Simulation summary

compound & symmetry & theory & result \\
\hline
La$_{2}$Fe$_{14}$B & #136 & DFT (r2SCAN) & minimum iron–boron bond distance d$_{min}$ 2.09 Å; Fe–Fe nearest-neighbor distance 2.41 Å; minimum lanthanum–boron bond distance d$_{min}$ 2.97 Å; minimum lanthanum–iron bond distance d$_{min}$ 3.10 Å \\
K2TlVTe4 & I-42m & r2SCAN+rVV10 & minimum vanadium–tellurium bond distance d$_{min}$ 2.51 Å; minimum thallium–tellurium bond distance d$_{min}$ 3.21 Å; minimum potassium–tellurium bond distance d$_{min}$ 3.47 Å \\
Ti2AgN (titanium silver nitride) & R-3m & DFT (r2SCAN) & minimum titanium–nitrogen bond distance d$_{min}$ 2.07 Å; minimum titanium–silver bond distance d$_{min}$ 2.91 Å \\
C8H34Al2N6O16P4 & P-1 & r2SCAN+rVV10 & minimum nitrogen–hydrogen bond distance d$_{min}$ 1.03 Å; minimum hydrogen–carbon bond distance d$_{min}$ 1.09 Å; minimum phosphorus–oxygen bond distance d$_{min}$ 1.51 Å; minimum aluminum–oxygen bond distance d$_{min}$ 1.74 Å \\
ZrPt & #63 & DFT (r2SCAN) & minimum zirconium–platinum bond distance d$_{min}$ 2.77 Å \\
NaYbP$_{2}$S$_{6}$ & #2 & r2SCAN+rVV10 & minimum phosphorus–sulfur bond distance d$_{min}$ 1.98 Å; minimum ytterbium–sulfur bond distance d$_{min}$ 2.79 Å; minimum sodium–sulfur bond distance d$_{min}$ 2.83 Å \\
CaMnSn & #129 & DFT (r2SCAN) & minimum manganese–tin bond distance d$_{min}$ 2.81 Å; minimum calcium–tin bond distance d$_{min}$ 3.27 Å \\
ordered KLi$_{2}$As$_{0.5}$P$_{0.5}$ & #25 & DFT (r2SCAN) & Li–Li nearest-neighbor distance 2.52 Å; minimum lithium–phosphorus bond distance d$_{min}$ 2.52 Å; minimum lithium–arsenic bond distance d$_{min}$ 2.59 Å; minimum potassium–lithium bond distance d$_{min}$ 3.33 Å \\